DFT results

- monoclinic ordered Cd0.25Zn0.75Se0.25S0.25Te0.5 in #8: DFT-PBE (remark: doubtful) εs 12.0